{"formula": "bare TiN(100)", "case": "surface Ti atom (bonded to 5 N, and to F of the adsorbate; 0.1 Å below the adsorbate-free surface's top heavy atom; one of 2 alike) beside intact adsorbed CH2F2, coverage 0.86 per nm²", "xc": "RPBE ΔSCF on r2SCAN+rVV10 geometries", "remark": "its lab check passed, but had no case like this; its calibration, in a metal, may not carry over", "E_B(Ti 2p3/2) (E_F = 0, calibrated to one experimental line) [eV]": 454.81}
{"formula": "hydroxylated anatase TiO2(001), with 4.7 terminal OH per nm²", "case": "surface Ti atom (bonded to 5 O, and to O of the adsorbate; 1.5 Å below the adsorbate-free surface's top heavy atom) beside the adsorbed product of the step O-Ti(OEt)3* + H2O → O-Ti(OH)(OEt)2* + EtOH (earlier: Ti(OEt)4 monomer binds at O-H and loses OEt as EtOH), coverage 0.78 per nm²", "xc": "PBEsol ΔSCF on r2SCAN+rVV10 geometries", "remark": "its lab check passed, but had no case like this; the real surface's full reconstruction is left out; its calibration, in a metal, may not carry over; the product may have lower forms; less sure for a transition metal in a compound", "Ti 2p3/2 core-level binding energy (CLBE, from the surface's pre-adsorption vacuum level, aligned to one measured peak) [eV]": 462.90}